Simulation summary

rev-vdW-DF2 run on the reaction CH4* → CH3* + H* on Ir(111) precovered with 7.8 CH per nm², 1.03 nm² cell (remark: not checked against measurements) finished: reaction energy (each species adsorbed separately) = 0.28 eV
DFT (PBEsol) run on wurtzite AlN:Hf with 6.25% cation-site substitution and 2.08% of cation sites vacant for charge compensation, (0001) film at +2% biaxial strain, one quasi-random Al44Hf3N48 cell, single domain (remark: not checked against measurements) finished: elastic constant C11 = 315 GPa, elastic constant C12 = 112 GPa, elastic constant C13 = 107 GPa, elastic constant C33 = 237 GPa, elastic constant C44 = 110 GPa
PBE0-D3(BJ)/SMD//B3LYP-D4 run on aqueous cleavage of the Ge-O bond of GeH2(GeH3)-OH (a cluster model of germanium) by HF2⁻, 3 further explicit waters, etchant at 1 mol/L, associative path (remark: this method missed its lab check; rough, as its top isn't a saddle) finished: Gibbs energy barrier at 25 °C (largest rise from the reactants or any minimum reached first) = 57.6 kJ/mol, log10 of the Eyring rate per bond in s⁻¹ (25 °C, 1 mol/L of etchant) = 2.7
DFT (r2SCAN) run on Sr2Pd3P3 (No. 71), r2SCAN structure, axes a < b < c finished: ballistic conductance per area (across the (111) plane) = 0.326 ×10¹⁵ S/m²
HSE06 ΔSCF on r²SCAN geometries run on low-density a-InGaZnO4 (ρ = 5.53 g/cm³), O atom (neighbours Zn at 1.93 Å (which has 4 O), Zn at 1.97 Å (4 O), Zn at 2.00 Å (4 O), Zn at 2.01 Å (5 O); 3.9 Å from the defect) at an O vacancy holding one H (charge -1; as H on metal; the missing O was bonded to 1 In, 2 Ga and 1 Zn; nearest metals Ga at 1.8 Å, In at 2.5 Å, Ga at 2.5 Å, Zn at 2.7 Å and Zn at 2.9 Å) (remark: not checked against measurements; a learned potential made the glass; it may ionize in a larger cell; metals trap two of the electrons, and in HSE06 such forms are almost never as stable as charge +1; includes a lasting rearrangement of the glass; without the cell's charged background, about 0.2 eV higher per unit of positive charge) finished: core-level O 1s binding-energy shift (relative to its element's mean in the defect-free film) = -0.55 eV
DFT (r2SCAN) run on a-InGaZnO (In:Ga:Zn = 10:1:1), O atom (bonded to 4 In; to 3 In without the defect; 2.85 Å from the defect) at an O vacancy holding two H (charge 0; as two H on metals; the missing O was bonded to 3 In and 1 Zn; nearest metals In at 2.1 Å, In at 2.2 Å, Zn at 2.3 Å, In at 3.1 Å and In at 3.2 Å) (remark: not checked against measurements; a learned potential made the glass; with the core hole its sign may differ) finished: initial-state O 1s binding-energy shift (relative to its element's mean in the defect-free film) = -0.12 eV, initial-state O 1s binding-energy shift (relative to the same atom without the defect) = -0.13 eV
ωB97M-V//PBE0-D3(BJ) run on gas-phase reaction SiMe2(NMe2)2 → SiMe2(NMe2) + NMe2 (remark: not checked against measurements) finished: bond dissociation enthalpy at 298 K = 406.5 kJ/mol, Gibbs energy of reaction at 298 K and 1 bar = 347 kJ/mol, Gibbs energy of reaction at 500 K and 1 bar = 305 kJ/mol, Gibbs energy of reaction at 700 K and 1 bar = 265 kJ/mol
ωB97M-V//ωB97X-D3(BJ) run on the gas-phase dissociation GeHMe2Cl⁺ → GeHMe2 + Cl⁺ (remark: not checked against measurements) finished: dissociation energy at 0 K = 7.54 eV
DFT (r2SCAN) run on niobium phosphide (NbP) (No. 109), isolated [110] wire in vacuum, 0.93 nm in diameter,, 20 atoms per repeat, as Nb10P10 (remark: not checked against measurements; partly reconstructed from the ideal cut; magnetic here, unlike the bulk, perhaps spuriously) finished: excess energy over the bulk crystal (0 K) = 0.948 eV/atom, excess energy per nominal surface area (0 K) = 2.19 J/m²
a collision-limit estimate on ωB97M-V//PBE0-D3(BJ) run on the gas-phase reaction [AlH2(NEt2)]2 → 2 AlH2(NEt2) (remark: not checked against measurements) finished: log10 of an upper bound on the high-pressure rate constant in s⁻¹ (200 °C) = -5.4, log10 of an upper bound on the high-pressure rate constant in s⁻¹ (300 °C) = -0.9, log10 of an upper bound on the high-pressure rate constant in s⁻¹ (400 °C) = 2.3
ωB97M-V//PBE0-D3(BJ) run on gas-phase reaction NbF3 → NbF2 + F (remark: not checked against measurements; a ground state's spin is unsure) finished: bond dissociation enthalpy at 298 K = 554.7 kJ/mol, Gibbs energy of reaction at 298 K and 1 bar = 519 kJ/mol, Gibbs energy of reaction at 500 K and 1 bar = 495 kJ/mol, Gibbs energy of reaction at 700 K and 1 bar = 470 kJ/mol
optB88-vdW//r²SCAN+rVV10 run on a-HfO2 (6.7 OH/nm²), reaction Hf(NMe2)4 → HfC8H24N4(H)* (in which the surface's O-H bond parts, with what it took from the surface in brackets; Hf(NMe2)4 = tetrakis(dimethylamido)hafnium) at a full inhibitor layer of 3-hexyne (bound by hexyne + H* → C6H11*; 2.5 per nm²), 1.19 nm² cell (remark: not checked against measurements; one patch of a glass that a learned potential made) finished: transition-state energy (relative to the separated reactants) = 0.08 eV, activation barrier (from the adsorbed state) = 1.09 eV, shift of the transition-state energy by the inhibitor (inhibited less uninhibited surface, each at its best site) = 2.35 eV
optB88-vdW//rev-vdW-DF2 run on Ta(N(CH3)2)5(NH) adsorbed on N-terminated ε-TaN(10-11) (remark: the same calculation in rev-vdW-DF2 missed its lab check) finished: formation energy (against Ta(s), CH4(g), NH3(g) and H2(g)) = 4.16 eV
a collision-limit estimate on r²SCAN-D4//PBE0-D3(BJ) run on gas-phase reaction Mo(PF3)3 → Mo(PF3)2 + PF3 (remark: not checked against measurements; a ground state's spin is unsure) finished: log10 of an upper bound on the high-pressure rate constant in s⁻¹ (200 °C) = -8.7, log10 of an upper bound on the high-pressure rate constant in s⁻¹ (300 °C) = -3.5, log10 of an upper bound on the high-pressure rate constant in s⁻¹ (400 °C) = 0.1
r²SCAN-D4//ωB97X-D3(BJ) run on the gas-phase dissociative ionization e⁻ + SiH2(NiPr2) → SiH(NiPr2) + H⁺ + 2 e⁻ (remark: not checked against measurements) finished: thermochemical threshold energy at 0 K = 15.94 eV
PW6B95-D3(BJ)//ωB97X-D3(BJ) run on the gas-phase reaction MoCl5 + cyclo[OSiH2OSiH2OSiH2OSiH2] → Mo(OSiH2OSiH2OSiH2OSiH2Cl)Cl4, second reactant: a molecular model of a siloxane ring of four Si; surface modeled: silica (remark: not checked against measurements) finished: reaction enthalpy at 298 K = -42.1 kJ/mol